Calculated properties

Task: estimate the HSE06 ΔSCF on r2SCAN+rVV10 geometries result for a surface Zr atom (bonded to 7 O, and to O of the adsorbate; 1.4 Å below the adsorbate-free surface's top heavy atom) beside reacted SiMe3(OMe) (split into C3H9Si (on O) and CH3O (on Zr)) on ZrO₂(1̄11) (monoclinic, clean surface) (0.75 nm⁻² coverage) (remark: its lab check passed, but had no case like this; its calibration, in a metal, may not carry over; other products may be lower; less sure for a transition metal in a compound).
Answer: Zr 3d5/2 binding energy (referenced to the vacuum level of the adsorbate-free surface, calibrated to one measured line) 186.45 eV